First-principles data

## Pd2CoCuIn8 (space group I4/mmm)
PET-OMat-S (machine-learned potential) results
transverse speed of sound in a polycrystal: 1.703 km/s
elastic Debye temperature: 204.7 K

## AlInGa2PSb3 (space group Pm), Ga-site Ge (GeGa) (next to 2 P and 2 Sb), 1 in 8
r2SCAN meta-GGA results
calculated widest gap near the Fermi level: 0.345 eV
calculated gap between filled and empty levels: 0.000 eV